Calculated properties

Task: estimate the r²SCAN result for PdCu2BaO4 (space group Ama2).
Answer: average distance from Pd to its 4 nearest neighbors 2.112 Å

Q: What does r²SCAN give for Zn4Au3PdSr4 (space group Pm)?
A: The average distance from Pd to its 4 nearest neighbors is 2.691 Å and the average distance from Au to its 4 nearest neighbors is 2.772 Å.